{"compound": "Nb2Si3C5", "space_group": "R3m", "method": "PET-OMAD-S (machine-learned potential)", "bulk modulus B_0 [GPa]": 199}
{"compound": "BaHfAs2O8", "space_group": "C2/m", "method": "SevenNet-0+D3(BJ) (machine-learned potential)", "bulk modulus B_0 [GPa]": 47}
{"compound": "cubic ZrP", "method": "r²SCAN", "bulk modulus B_0 [GPa]": 142}
{"compound": "Li2AlGaSe4", "space_group": "I-4", "method": "PBEsol", "bulk modulus B_0 [GPa]": 39}
{"compound": "SrCa2In3Bi6", "space_group": "C2/m", "method": "r²SCAN", "bulk modulus B_0 [GPa]": 41}
{"compound": "Nb6SnBi", "space_group": "Pm-3", "method": "MACE-MPA-0 (machine-learned potential)", "bulk modulus B_0 [GPa]": 155}
{"compound": "Zn4S3Te", "space_group": "Cm", "method": "PBEsol", "bulk modulus B_0 [GPa]": 68}
{"compound": "Ca2Au2AsBi", "space_group": "P3m1", "method": "r²SCAN", "bulk modulus B_0 [GPa]": 51}
{"compound": "AlGa3S2Se4", "space_group": "Cm", "method": "MACE-MPA-0 (machine-learned potential)", "bulk modulus B_0 [GPa]": 26}
{"compound": "LiCd2InSe4", "space_group": "I-42m", "method": "PBEsol", "bulk modulus B_0 [GPa]": 41}
{"compound": "Be5SSe4", "space_group": "R3m", "method": "PBEsol", "bulk modulus B_0 [GPa]": 83}
{"compound": "Zn2PCl2", "space_group": "C2/m", "method": "PBEsol", "bulk modulus B_0 [GPa]": 47}
{"compound": "MgAuAl4", "space_group": "C2/m", "method": "PBEsol", "bulk modulus B_0 [GPa]": 85}
{"compound": "HfNiCuAl", "space_group": "F-43m", "method": "HSE06", "bulk modulus B_0 [GPa]": 153}
{"compound": "Pb3Si11", "space_group": "I-4m2", "method": "PET-OMat-S (machine-learned potential)", "bulk modulus B_0 [GPa]": 63}
{"compound": "TiSi3C4", "space_group": "Amm2", "method": "GFN1-xTB (tight binding)", "bulk modulus B_0 [GPa]": 183}